Calculated properties

ZrPtSi2 in Pmc21 by PBEsol -> D(E) averaged from about 0.4 eV below to about 0.4 eV above EF 0.466 states/eV per atom
NiLaBN in P4/nmm, tetragonal, neutral B_Ni, 32-site supercell by PBE -> D(E) averaged from about 0.4 eV below to about 0.4 eV above EF 0.361 states/eV per atom
Ti3TaSi4 in Pmmm, orthorhombic by WC -> D(E) averaged from about 0.4 eV below to about 0.4 eV above EF 0.599 states/eV per atom
VHfB4 in Immm, orthorhombic by WC -> D(E) averaged from about 0.4 eV below to about 0.4 eV above EF 0.353 states/eV per atom